DFT results

AsAl₂CNO [R-3m]
functional: MACE-MPA-0+D3(BJ) (machine-learned potential)
formation energy: -0.76 eV/atom

TaNbNi₃ [P4mm]
functional: r²SCAN+rVV10
remark: doubtful: it includes the strain energy of another functional's geometry
formation energy: -0.24 eV/atom